DFT results

Calculations on interstitial H near the interface of amorphous Al2O3 on amorphous SiO2 (3.6 Å into the amorphous SiO2 from interface 1, bonded to 1 O at charge +1, bonded to 1 Si at charge -1) with HSE (remark: one site in one model; a metastable level; its depth differs with its charge; this method missed its lab check) yield a thermodynamic charge-state transition energy (+1/0) measured from the valence band top of amorphous Al₂O₃ of 5.42 eV, a depth of the (+1/0) defect level below the conduction band edge of amorphous Al₂O₃ of 0.02 eV, a thermodynamic charge-state transition energy (+1/0) measured from the valence band top of amorphous SiO₂ of 5.94 eV, a depth of the (+1/0) defect level below the conduction band edge of amorphous SiO₂ of 1.53 eV, a thermodynamic charge-state transition energy (0/-1) measured from the valence band top of amorphous Al₂O₃ of 2.31 eV and a depth of the (0/-1) defect level below the conduction band edge of amorphous Al₂O₃ of 3.12 eV. With HSE, we obtain for N on O's site near the interface of amorphous Al2O3 on amorphous InGaZn4O7 (2.3 Å into the amorphous Al2O3 from interface 1, at a site bonded to 4 Al) (remark: one site in one model; a metastable level; includes a wider rearrangement of the stack; not converged with the cell's size; its depth differs with its charge; this method missed its lab check) a thermodynamic charge-state transition energy (+2/+1) measured from the valence band top of amorphous Al₂O₃ of 1.53 eV and a depth of the (+2/+1) defect level below the conduction band edge of amorphous Al₂O₃ of 3.91 eV. With HSE, we obtain for substitutional Ga on the As site near the interface of Al₂O₃ on In₀.₅Ga₀.₅As(110) (interface 1 (Al₂O₃ on the upper (110) face of In₀.₅Ga₀.₅As), 5.1 Å into In₀.₅Ga₀.₅As, bonded to 2 Ga + 2 In) (remark: one site in one model; one charge is only metastable; this method missed its lab check) a thermodynamic charge-state transition energy (+1/0) measured from the valence band top of amorphous Al₂O₃ of 3.96 eV, a depth of the (+1/0) defect level below the conduction band edge of amorphous Al₂O₃ of 1.48 eV, an ε(-1/-2) − E_VBM, In₀.₅Ga₀.₅As of 0.58 eV, an energy from the -1/-2 defect transition level up to the In₀.₅Ga₀.₅As CBM of -0.06 eV, a thermodynamic charge-state transition energy (-1/-2) measured from the valence band top of amorphous Al₂O₃ of 4.63 eV and a depth of the (-1/-2) defect level below the conduction band edge of amorphous Al₂O₃ of 0.80 eV.